Simulation summary

compound & case & functional & remark & result \\
\hline
elementary step CHNH* → CH* + NH* on θ-CuAl2(001) with Al termination & - & harmonic transition-state theory on optB88-vdW//rev-vdW-DF2 & the same calculation in rev-vdW-DF2 missed its lab check on barriers & log10 of the forward rate constant in s⁻¹ (200 °C) 3.9; log10 of the forward rate constant in s⁻¹ (300 °C) 5.5; log10 of the forward rate constant in s⁻¹ (400 °C) 6.6; log10 of the backward rate constant in s⁻¹ (300 °C, per site at unit coverages) -7.9 \\
SiH2Cl2(a) → SiHCl2(a) + H(a) on NiSi(111)-Ni/Si & - & harmonic transition-state theory on r²SCAN+rVV10//rev-vdW-DF2 & the same calculation in rev-vdW-DF2 missed its lab check on barriers & log10 of the forward rate constant in s⁻¹ (200 °C) 10.0; log10 of the forward rate constant in s⁻¹ (300 °C) 10.3; log10 of the forward rate constant in s⁻¹ (400 °C) 10.5; log10 of the backward rate constant in s⁻¹ (300 °C, per site at unit coverages) -1.9; log10 of the reaction probability per collision from the gas (300 °C) -2.0 \\
reaction TiBr4* + Al* → TiBr3* + AlBr* on Al-terminated γ-TiAl(110) & - & harmonic transition-state theory on rev-vdW-DF2 & this method missed its lab check on barriers & log10 of the forward rate constant in s⁻¹ (200 °C, per site at unit coverages) 11.6; log10 of the forward rate constant in s⁻¹ (300 °C, per site at unit coverages) 11.8; log10 of the forward rate constant in s⁻¹ (400 °C, per site at unit coverages) 11.9; log10 of the backward rate constant in s⁻¹ (300 °C, per site at unit coverages) 6.6 \\
reaction Ru(EtCp)(dmpd)* → Ru(dmpd)* + (EtCp)* on Ru(0001) precovered with 5.0 O per nm² & 1.59 nm² cell, dmpd: 2,4-dimethylpentadienyl & harmonic transition-state theory on r²SCAN+rVV10//rev-vdW-DF2 & the same calculation in rev-vdW-DF2 missed its lab check on clean surfaces' barriers; the saddle is mainly another motion than the bond's breaking; may be too fast, as any rise to the separated fragments isn't counted & log10 of the forward rate constant in s⁻¹ (200 °C) -6.5; log10 of the forward rate constant in s⁻¹ (300 °C) -3.1; log10 of the forward rate constant in s⁻¹ (400 °C) -0.7; log10 of the reaction probability per collision from the gas (300 °C, if the layer doesn't block it) -4.3 \\
reaction Mo(C6H6)2* + O* → Mo(cyclo[CCHCHCHCHCH])(C6H6)* + OH* on Mo(110) precovered with 9.1 O per nm² & in-plane cell area 1.75 nm² & harmonic transition-state theory on optB88-vdW//rev-vdW-DF2 & the same calculation in rev-vdW-DF2 missed its lab check on clean surfaces' barriers; the barrier may be far too high, as the path may not begin at the reactant's lowest pose; may be too fast, as any rise to the separated fragments isn't counted & log10 of the forward rate constant in s⁻¹ (200 °C, per site at unit coverages) -4.1; log10 of the forward rate constant in s⁻¹ (300 °C, per site at unit coverages) -1.1; log10 of the forward rate constant in s⁻¹ (400 °C, per site at unit coverages) 1.0 \\
Rh(CH2CHCH2)(CO)2(a) → Rh(CH2CHCH)(CO)2(a) + H(a) on the Rh(211) facet & - & harmonic transition-state theory on rev-vdW-DF2 & this method missed its lab check on barriers & log10 of the forward rate constant in s⁻¹ (200 °C) 9.6; log10 of the forward rate constant in s⁻¹ (300 °C) 10.2; log10 of the forward rate constant in s⁻¹ (400 °C) 10.6; log10 of the backward rate constant in s⁻¹ (300 °C, per site at unit coverages) 8.5; log10 of the reaction probability per collision from the gas (300 °C) 0.0 \\
Mo(OH)N* + H* → MoN* + H2O* on the Mo/N-terminated β-Mo2N(001) surface & - & harmonic transition-state theory on r²SCAN+rVV10//rev-vdW-DF2 & the same calculation in rev-vdW-DF2 missed its lab check on barriers; the program warned about an electronic state; the saddle is only one stage's, and another may be higher; DFT didn't follow the whole path & log10 of the forward rate constant in s⁻¹ (200 °C, per site at unit coverages) -14.4; log10 of the forward rate constant in s⁻¹ (300 °C, per site at unit coverages) -9.5; log10 of the forward rate constant in s⁻¹ (400 °C, per site at unit coverages) -6.1; log10 of the backward rate constant in s⁻¹ (300 °C, per site at unit coverages) 6.2 \\
H atom transfer from adsorbed CH3OH to the Si-terminated C54-TiSi2(111) surface, leaving CH2OH* & - & harmonic transition-state theory on r²SCAN+rVV10//rev-vdW-DF2 & the same calculation in rev-vdW-DF2 missed its lab check on barriers & log10 of the forward rate constant in s⁻¹ (200 °C) -1.9; log10 of the forward rate constant in s⁻¹ (300 °C) 0.5; log10 of the forward rate constant in s⁻¹ (400 °C) 2.3; log10 of the backward rate constant in s⁻¹ (300 °C, per site at unit coverages) 1.8; log10 of the reaction probability per collision from the gas (300 °C) -11.4 \\
splitting of chemisorbed CH3CH2CH3 into adsorbed CH3CH2CH2 and a hydrogen adatom on Si-terminated NiSi2(111) & - & harmonic transition-state theory on RPBE//rev-vdW-DF2 & the reactant is unbound in this method, so this means little & log10 of the forward rate constant in s⁻¹ (200 °C) -5.2; log10 of the forward rate constant in s⁻¹ (300 °C) -2.2; log10 of the forward rate constant in s⁻¹ (400 °C) -0.1 \\
SiFN(CH3)2* dissociation to SiN(CH3)2* + F* over the Ru/Si-terminated CsCl-type RuSi(110) slab & - & harmonic transition-state theory on rev-vdW-DF2 & this method missed its lab check on barriers & log10 of the forward rate constant in s⁻¹ (200 °C) 5.0; log10 of the forward rate constant in s⁻¹ (300 °C) 6.6; log10 of the forward rate constant in s⁻¹ (400 °C) 7.7; log10 of the backward rate constant in s⁻¹ (300 °C, per site at unit coverages) 11.6 \\
the reaction N(CH3)2* + CH3OH* → HN(CH3)2* + CH3O* on W(110) & - & harmonic transition-state theory on r²SCAN+rVV10//rev-vdW-DF2 & the same calculation in rev-vdW-DF2 missed its lab check on barriers & log10 of the forward rate constant in s⁻¹ (200 °C, per site at unit coverages) 7.3; log10 of the forward rate constant in s⁻¹ (300 °C, per site at unit coverages) 8.3; log10 of the forward rate constant in s⁻¹ (400 °C, per site at unit coverages) 8.9; log10 of the backward rate constant in s⁻¹ (300 °C, per site at unit coverages) 2.3 \\
Al–C2H5 scission step Al[MeC(NMe)2](C2H5)* → Al[MeC(NMe)2]* + C2H5* on Al3Sc(111) (Al/Sc-terminated) & Me-amd: N,N'-dimethylacetamidinate & harmonic transition-state theory on optB88-vdW//rev-vdW-DF2 & the same calculation in rev-vdW-DF2 missed its lab check on barriers & log10 of the forward rate constant in s⁻¹ (200 °C) 0.7; log10 of the forward rate constant in s⁻¹ (300 °C) 2.8; log10 of the forward rate constant in s⁻¹ (400 °C) 4.3; log10 of the backward rate constant in s⁻¹ (300 °C, per site at unit coverages) 7.6 \\